First-principles data

- CsTl2NpI8 in P-1: r²SCAN+U charge-current spin polarization Pj 1 %
- Pa2CmO6 in P-3m1, No. 164: DFT-r2SCAN charge-current spin polarization Pj 100 %
- Cl6 F2 Ni1 in C2/m, No. 12: r²SCAN+U+rVV10 charge-current spin polarization Pj -3 %
- Au2 Co1 F8 in C2/m, No. 12: r²SCAN+U+rVV10 charge-current spin polarization Pj -13 %
- Am1 Cs1 Li1 O3 in Cmcm, No. 63: DFT-r2SCAN charge-current spin polarization Pj 100 %
- Fe1 O6 Sn1 Sr2 in P4/mmm, No. 123: r²SCAN+U charge-current spin polarization Pj 100 %
- Cs1 O8 P2 Tc1 in R-3, No. 148: DFT-r2SCAN charge-current spin polarization Pj 100 %
- Eu4P2I3 in P-3m1: r²SCAN+rVV10 charge-current spin polarization Pj 100 %